formula	space group	system	theory	remark	result
amorphous Al2O3 MIM capacitor with W(110) electrodes	-	Al atom (bonded to 2 O at 1.80 to 1.85 Å, 3 W at 2.61 to 3.24 Å and 1 Al at 2.81 Å; 2.1 Å into the amorphous Al2O3 from the electrode's outer plane) in a stack	r2SCAN ΔSCF	atoms' shifts narrowly missed their lab check; one small model of the interface; the stack has a lower, rebuilt form; the shift's zero is unsure by a few tenths of an eV; the frozen core made Al's shifts 12% off in test molecules	Al 2p binding energy shift relative to the average in amorphous Al2O3 at 3 to 5.5 Å from the metal -2.30 eV
a-InGaZnO (In:Ga:Zn = 4:1:1)	-	O atom (neighbours Ga at 1.85 Å (which has 5 O), In at 2.03 Å (4 O), In at 2.14 Å (6 O)), undefected host, quenched structure no. 2, broadening width 1 eV, energies corrected to reproduce the experimental peak in ZnO	LAK with a full core hole on r2SCAN geometries	not checked against measurements; a learned potential made the glass	absolute height of the 1st of 3 peaks in the oxygen K-edge absorption spectrum 1.06 Mb; peak absorption cross section at the oxygen K edge (2nd peak out of 3) 0.74 Mb; O K-edge XANES peak cross-section (peak 3 of 3) 0.60 Mb
5-layer stack of MoS2 in AbA BcB CaC AbA CaC stacking	-	registry given bottom first, anions in caps	HSE06 on r2SCAN+rVV10 geometries	not checked against measurements	computed electronic band gap 1.43 eV
ferroelectric LiNbO3	R3c	P_Li center, using elemental reference phases for the atomic chemical potentials	rev-vdW-DF2 with HSE06 band edges	not checked against measurements	formation energy (EF = Eg/2) -0.20 eV; equilibrium charge state for a mid-gap Fermi level 4 e
aqueous cleavage of the B-N bond of B(OH)2-NHBH2 (a cluster model of boron nitride) by HF with H3O⁺	-	with 3 extra waters treated explicitly, 1 mol L⁻¹ preassembled etchant, via an associative path other than the lowest path identified	ωB97M-V/SMD//B3LYP-D4	this method missed its lab check	Gibbs energy of activation at 25 °C taken as the largest increase from the reactants or any preceding minimum 61.1 kJ mol⁻¹
neutral Ga atom interacting with a neutral Os atom in vacuum	-	lowest state found, E(AB) − E(A) − E(B)	scalar-relativistic Hartree-Fock	not checked against measurements; lacks spin-orbit coupling, which matters here	potential energy of interaction with the atoms 1 Å apart 177.0 eV; potential energy of interaction with the atoms 1.1 Å apart 112.7 eV; potential energy of interaction with the atoms 1.2 Å apart 72.96 eV; potential energy of interaction with the atoms 1.3 Å apart 48.18 eV; potential energy of interaction with the atoms 1.4 Å apart 31.14 eV; potential energy of interaction with the atoms 1.5 Å apart 20.14 eV
amorphous Ga-Zn oxide (Ga:Zn = 2:1)	-	O atom (bonded to 2 Ga and 1 Zn; to 2 Ga and 2 Zn without the defect; 2.49 Å from the defect) at interstitial H (charge +1; as a hydroxyl; nearest metals Zn at 2.2 Å, Zn at 2.4 Å, Zn at 2.5 Å, Ga at 2.7 Å and Zn at 2.9 Å)	LAK on r2SCAN geometries	such values missed their lab check; a learned potential made the glass	nuclear quadrupole coupling constant C_Q of ¹⁷O -3.71 MHz
YNi2Si2	I4/mmm	-	PBEsol + Boltzmann transport	the same calculation in r2SCAN missed its lab check	λa at 295 K, electron mean free path from (ρλ)_a/ρph,a 5.60 nm; phonon-limited electron mean free path at 295 K along the c axis, calculated as ρλ divided by the phonon-limited resistivity 6.87 nm; current-weighted electron MFP along a at 295 K 6.85 nm; current-weighted electron mean free path along the c axis at 295 K 7.83 nm
N on O's site in amorphous In-Ga oxide (In:Ga = 1:1)	-	at an O site originally bonded to Ga at 1.85 Å, Ga at 1.88 Å, Ga at 2.04 Å	HSE06 (relaxed in HSE06)	a learned potential made the glass; not checked against measurements, and a related check on crystals missed; one site in one model	transition level ε(0/+) measured down from the CBM 0.17 eV; transition level ε(-/0) measured down from the CBM 0.80 eV; transition level ε(-/+) measured from the VBM 2.34 eV; transition level ε(0/+) measured from the VBM 2.66 eV; transition level ε(-/0) measured from the VBM 2.02 eV
reaction Mo((CH3)3CN)* → Mo(CH3C(CH2)(CH3)N)* + H* on Mo/N-terminated β-Mo2N(001)	-	-	r2SCAN+rVV10//rev-vdW-DF2	this method puts whole depositions too far uphill; the program warned about an electronic state	energy of reaction with all species adsorbed separately 0.05 eV
amorphous SiO2 surface model (OH coverage = 4.1 nm⁻²)	-	band of the Si-O stretch of OH bonded to Si (mixed with the motion of the slab's own bonds; the lower in wavenumber of 2 such; one mode per cell) at the reacting site before the step O-H* + SiPh(OMe)3 → O-SiPh(OMe)2* + MeOH, 1.5 nm² per periodic cell	DFT (PBEsol)	not checked against measurements; one small patch, and a learned potential made the glass; less sure, as it couples to atoms that were held; rough, from few k-points	absolute IR intensity A per cell (E ∥ surface, both directions summed) 77 km/mol
gaseous MoCp(CO)(NO)⁺	-	doublet, cation of: carbonyl(cyclopentadienyl)(nitrosyl)molybdenum	ωB97M-V//ωB97X-D3(BJ)	-	electronic energy difference E(quartet) − E(doublet) 0.48 eV
interstitial H in a non-crystalline In-Ga-Zn mixed oxide (In:Ga:Zn = 2:1:2 by moles of metal)	-	independent structural model 6 with 161 atoms	HISS	a learned potential made the glass; not checked against measurements	Ec − E(+1/-1) between the ground-state sites of the two charge states (q = -1: hydride only) -0.73 eV; defect level +1/-1 below EC (positive = below the CBM), with each charge state at its minimum-energy site -0.20 eV
amorphous hydrogenated silicon carbonitride (a-SiCN:H) containing 39 at.% hydrogen (Si36N22C28H54 model)	-	reaction Si-CH3 + H2O → Si-OH + CH4 of one molecule with one Si-CH3 bond, attack at the Si of one SiN2C2 unit, 1.86 Å bond taken as typical, leaving C attached to 3 H and 1 Si at 110°, 110° and 113° to this bond	r2SCAN on r2SCAN+rVV10 geometries	barely checked against measurements; the glass is a bond-switching model; probably about 0.2 eV too low, to judge by coupled cluster on molecules	reaction barrier measured from the free molecule and the empty glass 1.92 eV; activation energy relative to the molecule's lowest-energy state next to the bond 2.26 eV
hydroxylated m-HfO2(-111) slab with 2.3 singly coordinated and 2.3 bridge-bonded OH groups per nm² of surface	-	surface O atom (bonded to 3 Hf, and to B of the adsorbate; 1.0 Å below the adsorbate-free surface's top heavy atom) beside intact adsorbed BF3, at a coverage of 0.76/nm²	r2SCAN ΔSCF on r2SCAN+rVV10 geometries	its lab check passed, but had no case like this	BE(O 1s) relative to E_vac of the surface prior to adsorption (single-line experimental calibration) 536.69 eV; O 1s relative binding energy (substrate line set to zero) 1.48 eV; initial-state contribution to the substrate-referenced oxygen 1s binding-energy shift 0.70 eV; final-state term of ΔEB(O 1s) relative to the substrate peak 0.78 eV
O-vacancy defect near the interface of an amorphous HfO2 film on amorphous InGa3Zn2O8	-	2.6 Å into the amorphous InGa3Zn2O8 from interface 2, total charge +2, reaction: H in the O vacancy + H on a nearby anion → the vacancy + H2	HISS	one path at one site in one model; the reactants have a lower arrangement; not checked against measurements	forward energy barrier 0.59 eV; energy of the final state relative to the initial state 0.34 eV
reaction Rh(MeCp)(chd)(g) + 6 N2H4(g) → Rh(s) + 12 HCN(g) + 27/2 H2(g)	-	chd: 1,3-cyclohexadiene	r2SCAN+rVV10//rev-vdW-DF2	this method missed its lab check, putting depositions too far uphill	ΔE_elec of reaction 16.05 eV; Gibbs reaction energy at 200 °C, all gases at 1 bar each -0.19 eV; Gibbs reaction energy at 300 °C, all gases at 1 bar each -2.80 eV; Gibbs reaction energy at 400 °C, all gases at 1 bar each -5.44 eV
reaction Ni(EtCp)* → Ni(cyclo[C(CHCH3)CHCHCHCH])* + H* on Ni/Si-terminated NiSi(111)	-	-	harmonic transition-state theory on rev-vdW-DF2	this method missed its lab check on barriers; the barrier may be too low, as DFT didn't follow the whole path	log10 kf(200 °C) in s⁻¹ 6.5; log10 kf(300 °C) in s⁻¹ 7.6; log10 kf(400 °C) in s⁻¹ 8.4; log10 of the reverse rate coefficient in s⁻¹ per surface site at 300 °C, for unit coverages of the reacting species 1.9
N at the Ir(111)/β-Si3N4(0001) coincidence interface	-	Γ = 1/1.60 atoms/nm², 25:3 interface supercell, twisted by 30°, Si3N4 lattice strained 3.2% and 3.2%	DFT (PBEsol)	the same calculation in r2SCAN missed its lab check; an idealized interface, with no sites tried inside the Si3N4	Rice-Wang embrittlement energy per solute atom, signed negative for embrittlers and positive for cohesion enhancers, solute ending up on the Ir fracture surface -0.83 eV
Ta4N3	I4/mmm	Al_N center, ordered alloy, lowest-energy inequivalent site, rich limits from the pure elements or spontaneous vacancy formation, competing phases ignored	optB86b-vdW on r2SCAN geometries	not checked against measurements	solution energy of Al under Ta-rich conditions, relative to bulk Al 5.50 eV; solution energy of Al under N-rich conditions, relative to bulk Al 6.56 eV
non-crystalline Si$_2$N$_2$O	-	one Ne atom, bottleneck of a single cell, ring of 5 Si + 4 N + 1 O, center 2.07 Å from nearest unperturbed host atom, min. contact Ne–N 2.31 Å	rev-vdW-DF2 on r2SCAN+rVV10 geometries	not checked against measurements; a learned potential made the glass	permeation barrier (highest point on the lowest-barrier path through the glass, relative to the free gas) 1.86 eV; overall diffusion barrier along the optimal minimum-energy path (MEP) through the glass, referenced to the lowest-energy site 1.79 eV
adsorbate-free Ru (0001) facet	-	surface Ru atom (bonded to 9 Ru, and to N of the adsorbate; 0.1 Å above the adsorbate-free surface's top heavy atom; one of 4 alike) beside reacted Ta(NMe2)5 (split into C8H24N4Ta (on Ru) and C2H6N (on Ru)), at a coverage of 0.99/nm²	RPBE ΔSCF on r2SCAN+rVV10 geometries	its lab check passed, but had no case like this; other products may be lower	Ru 3d5/2 BE (vs. EF, one-point calibration to experiment) 279.82 eV; Ru 3d5/2 relative binding energy (substrate line set to zero) -0.18 eV
bare Cu(111)	-	reaction phenol → OPh* + H* (by O-H scission), 0.88 nm² cell, gas at 10 Pa	transition-state theory on rev-vdW-DF2//r2SCAN+rVV10	this method missed its lab check on sticking probabilities	Arrhenius parameter Ea for the rate constant from the adsorbed state at 250 °C 0.67 eV; log10 k_fwd (k_fwd in s⁻¹, adsorbed reactant) at 250 °C 5.6; log10 of the reverse rate constant in s⁻¹ at 250 °C 6.9; log10 of the reactive sticking probability at 250 °C -5.3
a Si dangling bond (backed by two Ge and one Si) near the interface of HfO2/SiO2 on Si0.75Ge0.25(001) strained to Si	-	0.6 Å into the Si0.75Ge0.25 from interface 4, the lower (001) face of Si0.75Ge0.25 against SiO2, total charge 0, reaction: Si-H + NH3 → Si-NH2 + H2	HISS	one path at one site in one model; the bonds that change differ from those named; an end point may not be fully relaxed; more than one step, with one saddle converged; the path dips below its end; not checked against measurements	Ea,rev 1.22 eV
neutral Ca atom interacting with a neutral Pt atom in vacuum	-	head-on impact, CM-frame energies, lowest electronic state obtained	scalar-relativistic PBE0	not checked against measurements; lacks spin-orbit coupling, which matters here	distance of closest approach r0 at E = 1 eV 1.726 Å; distance of closest approach r0 at E = 3 eV 1.657 Å; distance of closest approach r0 at E = 10 eV 1.512 Å; distance of closest approach r0 at E = 30 eV 1.321 Å; distance of closest approach r0 at E = 100 eV 1.076 Å
chlorine occupying one selenium site in a single layer of 2H-WSe2 in vacuum with both in-plane lattice constants expanded by 2%	-	-	r2SCAN+rVV10	depends on the cell's size; a carrier spreads over the cell; a lower bound, as the guest's own compounds aren't counted; not checked against measurements	E_f (q = 0, W-rich, μ_Cl from Cl2 gas) 0.22 eV; E_f (q = 0, Se-rich, μ_Cl from Cl2 gas) 1.02 eV
the gas-phase dissociative electron attachment e⁻ + SiF2(NCO) → SiF(NCO)⁻ + F	-	-	PBE0-D3(BJ)//ωB97X-D3(BJ)	not checked against measurements	thermodynamic threshold (T = 0 K) 3.74 eV
an isolated pair of neutral Al and K atoms	-	lowest electronic state found, relative to the separate atoms	scalar-relativistic MP2	not checked against measurements	potential energy of interaction with the atoms 1.5 Å apart 12.82 eV; potential energy of interaction with the atoms 1.6 Å apart 9.339 eV; potential energy of interaction with the atoms 1.8 Å apart 5.182 eV; potential energy of interaction with the atoms 2 Å apart 2.910 eV; potential energy of interaction with the atoms 2.2 Å apart 1.551 eV; potential energy of interaction with the atoms 2.4 Å apart 0.733 eV
polar orthorhombic (Pca21) Hf0.5Zr0.5O2 with Ce on 12.5% of the cation sites	-	stress-free, one quasi-random Hf14Zr14Ce4O64 cell, uniform polarization reversal with the polar and spacer layers swapping roles	DFT (PBEsol)	not checked against measurements	ΔE between final and initial polarization states, E_final − E_initial, with dopants kept on their original sites 4.7 meV per formula unit; ferroelectric polarization Ps along c, half of the total reversal 2P_s 48.3 μC/cm²
pristine TiN(100)	-	reaction Ru(EtCp)2 → C14H17Ru* + H* (by C-H scission, on the surface's metal atoms; Ru(EtCp)2 = bis(ethylcyclopentadienyl)ruthenium) at a full inhibitor layer of trimethoxy(propyl)silane (bound by Si(nPr)(OMe)3 → SiC5H13O2* + CH3O*; 1.7 per nm²), surface cell area 1.78 nm², p = 10 Pa	transition-state theory on rev-vdW-DF2//r2SCAN+rVV10	not checked against measurements; assumes that the H is carried off; from a constrained structure, not a true saddle; its electronic state is in doubt; other bonds change too; with estimated vibrations	log10 of the site-normalised net rate (s⁻¹) at 150 °C, parallel reactions not considered -20.5; log10 of the site-normalised net rate (s⁻¹) at 250 °C, parallel reactions not considered -16.9; log10 of the site-normalised net rate (s⁻¹) at 350 °C, parallel reactions not considered -14.3
wurtzite AlN with Mg on 33.3% of the cation sites and Ta on 16.7% of the cation sites	-	stress-free, one quasi-random Al24Mg16Ta8N48 cell	r2SCAN+rVV10	-	volume per cation 23.22 Å3; lattice parameter ratio c/a 1.523; average internal structural parameter u 0.3950
Cl-terminated Si(100)-(2×1) (one Cl per dimer atom)	-	Al atom (bonded to 3 Cl, and to Cl of the surface) of intact adsorbed AlCl3, at a coverage of 0.85/nm²	r2SCAN ΔSCF on r2SCAN+rVV10 geometries	not checked against measurements	ΔBE(Al 2p3/2) vs. gas-phase AlCl3 (reference Al bonded to 3 Cl) -2.24 eV; Al 2p3/2 CLS in the initial-state approximation, relative to Al bonded to 3 Cl in an isolated AlCl3 molecule -0.82 eV; final-state relaxation contribution to the Al 2p3/2 chemical shift from aluminum bonded to 3 chlorine atoms in the free AlCl3 molecule -1.42 eV